Calculated properties

Formula	System	Theory	Remark	Result
isolated Al2O3(001) slab of 6 cation layers built from the θ phase (C2/m)	indexed on a 11.8 × 2.9 × 5.6 Å cell, 2×1 cell, with 2 × (O replaced by 2 F) on each face per 34 Å² cell	LDA on r2SCAN+rVV10 geometries	not checked against measurements	surface formation energy (mean of both faces, relative to the crystal and free HF and H2O at 0 K) -0.69 J/m2; energy relative to the bulk α (corundum, R-3c) phase and free HF and H2O at 0 K 4.2 meV per cation; energy of the crystal that it was cut from relative to the bulk α (corundum, R-3c) phase 127.8 meV per cation; E_sub per substitution of 2 F for one O on the pristine slab, using HF and producing H2O (negative when energetically favoured) -3.558 eV; magnitude of the vacuum-level step across the film 0.00 eV
interstitial Al in amorphous AlN	charge state +1, EF at midgap, averaged over the lowest-energy site of each cell	DFT (r2SCAN)	not checked against measurements; a learned potential made the glass; an electronic state is unsure	formation energy in the Al-rich limit (bulk Al reference) 0.12 eV; solution energy relative to an isolated Al atom -3.47 eV